First-principles data

## silicon at the (110) twist boundary (Σ3) of bcc tungsten, W-site substitution, solute areal density 4.69 nm⁻²
LAK + Landauer transport results
remark: the same calculation in r2SCAN missed its lab check on pure metals' clean boundaries; the functionals differ widely on the added resistance; may not be converged
solute contribution to the specific grain boundary resistance: -0.27 fΩ m²
area-normalized resistance: 1.80 fΩ m²
mean electron reflectivity: 55.7 %
Landauer conductance per unit area: 0.3095 ×10¹⁵ S/m²

## a-In-Zn-O (cation ratio In:Zn = 1:3), O atom (bonded to 1 In and 3 Zn; 3.05 Å from the defect) at an O vacancy (charge +2; the missing O was bonded to 1 In and 3 Zn; nearest metals Zn at 2.2 Å, Zn at 2.4 Å, Zn at 2.4 Å, In at 2.6 Å and Zn at 3.1 Å)
r2SCAN results
remark: not checked against measurements; a learned potential made the glass; without the cell's charged background, about 0.2 eV higher per unit of positive charge; with the core hole its sign may differ
initial-state contribution to the O 1s binding energy shift from the average over O atoms in the defect-free film: 0.30 eV
initial-state oxygen 1s core-electron binding energy minus that of the same atom without the defect: 0.07 eV

## alpha-GaN, cadmium-manganese pair (Cd_Ga–Mn_Ga), charge -1, spin 2, about Cs symmetry, nucleus: Mn with 4 N at 1.87 to 2.01 Å, part of the defect and with the most spin
DD-PBE0 on HSE06 geometries results
Voronoi atomic spin population ρ: 3.758 electrons

## C (space group No. 227), vacancy-vacancy pair (V_C–V_C), charge -1, spin 1/2, about Cs symmetry, nucleus: C with 4 C at 1.54 to 1.55 Å, 2.46 Å from the atom with the most spin, mean of 2 alike
HSE06 results
remark: may be spin-contaminated
smallest-magnitude principal value of the ¹³C hyperfine tensor: 23.0 MHz
¹³C hyperfine tensor eigenvalue with the second-largest absolute value: 23.4 MHz
largest-magnitude principal value of the ¹³C hyperfine tensor: 33.4 MHz
core-polarization contribution to the ¹³C isotropic hyperfine coupling constant: -3.08 MHz

## isolated slab with 6 metal-atom layers built from bulk ferroelectric Pca21 ZrO2 in the (111) orientation, polar axis c, with 1 × (OH⁻ added on the positive face and H⁺ added on the negative face), doped with 1 La for Zr and 1 interstitial H per 46 Å² cell, dopants in the middle layers
one-shot HSE06 on r2SCAN+rVV10 orbitals and geometries results
remark: not checked against measurements
doping reaction energy (reactants: H2O and hexagonal La2O3, by-product: monoclinic ZrO2): 0.439 eV per La

## wet-etch step in which HF and H3O⁺ in water jointly break the V-O bond of the V2O5 cluster model VO(OH)2-OVO(OH)2, explicit solvation by 3 extra waters, 1 molar etchant in preassociated form, bond from metal to entering group formed first
PBE0-D3(BJ)/SMD//B3LYP-D4 results
remark: this method missed its lab check; the change with temperature is unreliable; the metal has fewer neighbors than in many solids, so may react far more easily than its film; the metal may hold too few waters; ωB97M-V's barriers on metals are below measured ones; forms with a further bridge, which can be much lower, were left out
log10(k_Eyring/s⁻¹) per bond at 80 °C with 1 mol/L pre-associated etchant: 3.2

## amorphous In-Ga oxide (In:Ga = 1:1), Ga atom (bonded to 4 O; 2.43 Å from the defect) at interstitial H (charge +1; as a hydroxyl; nearest metals Ga at 2.4 Å, Ga at 2.5 Å, Ga at 2.5 Å, Ga at 2.6 Å and In at 3.2 Å)
r2SCAN results
remark: not checked against measurements; a learned potential made the glass; without the cell's charged background, about 0.2 eV higher per unit of positive charge; with the core hole its sign may differ
initial-state contribution to the Ga 1s binding energy shift from the average over Ga atoms in the defect-free film: -0.19 eV
initial-state gallium 1s core-electron binding energy minus that of the same atom without the defect: 0.21 eV

## baddeleyite-type HfO2, indium-tin pair (In_Hf–Sn_Hf), charge 0, spin 1/2, about C1 symmetry, nucleus: Hf with 7 O at 2.04 to 2.22 Å, 2.22 Å from the atom with the most spin
PBEsol on HSE06 geometries results
remark: a lower, rearranged state exists; the isotropic part lacks core polarization
isotropic hyperfine coupling constant of ¹⁷⁷Hf: -11.3 MHz
¹⁷⁷Hf anisotropic hyperfine parameter b (A∥ = a + 2b): -0.37 MHz

## hydroxylated α-Al2O3(0001) (15.3 bridging OH/nm²), band of the bend of OH bonded to two Al (the higher in wavenumber of 2 such; 2 modes per cell) at the reacting site before the step O-SiMe3* + TiCl4 → O-TiCl3* + SiMe3Cl (earlier: SiMe3(NMe2) binds at O-H and loses NMe2 as HNMe2), 1.4 nm² surface cell
PBEsol results
remark: not checked against measurements; rough, from few k-points
IIR per cell (in-plane, x + y): 160 km/mol

## zinc-blende Si0.5Ge0.5 (space group No. 216), interstitial cobalt atom (Co_i), an ordered alloy, charge 0, spin 3/2, about Td symmetry, nucleus: Co with 4 Si at 2.44 to 2.45 Å and 6 Ge at 2.80 to 2.81 Å, part of the defect and with the most spin
HSE06 results
Voronoi atomic spin population ρ: 1.964 electrons
s-orbital spin population in the atom's PAW sphere: 0.082 electrons
p-orbital spin population in the atom's PAW sphere: 0.014 electrons
d-orbital spin population in the atom's PAW sphere: 1.840 electrons

## (0001) surface of β-Si3N4 terminated by Cl (6.0 nm⁻²) and NH (6.0 nm⁻²), etch step (*N)2(*NH)SiCl + HF(g) → (*N)(*NH)SiClF + *NH (HF breaking the Si-N back bond (to *N)), cell area 1.50 nm²
r2SCAN+rVV10 results
remark: one edge is a state of the slab's back
calculated band gap of the thin slab before the reaction step, including surface states: 4.57 eV
calculated electronic gap of the thin slab model with surface-bound products, counting surface states: 4.60 eV

## K adatom defect on a suspended 1T-HfSe2 monolayer
dielectric-dependent range-separated hybrid r2SCAN results
remark: a shallow level, mostly set by the cell's size; depends on the cell's size; such values missed their lab check
(+1/0) level relative to the valence band maximum: 1.50 eV
(+1/0) level's depth below the conduction band minimum: 0.56 eV
(+1/0) charge transition level relative to the vacuum level: -4.99 eV

## Ga vacancy with added 2 H near the interface of amorphous Al2O3 on amorphous InGaZnO4, 2.2 Å from interface 1 on the amorphous InGaZnO4 side
HSE06 results
remark: one site in one model; this method missed its lab check
a_iso (17O, atom with the most spin, q = +2): -50.8 MHz

## Ge(100)-(2×1) surface with one OH and one H per dimer (all OH on the same side of the dimer row), etch step (*Ge)2(*GeH)Ge(OH) + HF(g) + H2O(g) → (*Ge)(*GeH)GeF(OH) + *GeH + H2O(g) (HF breaking the Ge-Ge back bond, with H2O as the proton's relay), at the Ge that loses its 2.44 Å bond, starting from O at 1.80 Å and Ge at 2.44, 2.45, 2.52 Å, 1.28 nm² surface cell
r2SCAN+rVV10 results
transition-state shift in the cell's outward dipole moment, referenced to the surface before the step: 0.03 e Å
charge q on the reacting F at the TS geometry by Hirshfeld partitioning: -0.21 e
charge q on the reacting O at the TS geometry by Hirshfeld partitioning: -0.13 e
outward surface dipole change per cell from before to after the step, with any gas-phase product removed: -0.23 e Å

## monoclinic ZrO2 (space group No. 14), gallium-lanthanum pair (Ga_Zr–La_Zr), charge -1, spin 1/2, about C1 symmetry, nucleus: Zr with 7 O at 2.02 to 2.34 Å, 2.14 Å from the atom with the most spin
r2SCAN on HSE06 geometries results
remark: this charge is never the stable one; the isotropic part is numerically unsure by about 3 MHz; the isotropic part lacks core polarization; in a test radical the isotropic part was over 25% off the all-electron value
⁹¹Zr Fermi contact term A_iso: 4.25 MHz

## amorphous In-Ga-Zn oxide (In:Ga:Zn = 10:1:1), In atom (with a share of the trapped electrons; neighbours O at 2.13, 2.19, 2.30, 2.35 and 2.58 Å; nearest metal In at 3.20 Å; 2.01 Å from the defect) at an O vacancy (charge 0; the missing O was bonded to 4 In; nearest metals In at 1.8 Å, In at 2.0 Å, In at 2.4 Å, In at 2.7 Å and In at 3.9 Å)
r2SCAN results
remark: a learned potential made the glass
increase in s-electron count within the atomic sphere relative to the same atom without the defect: 0.05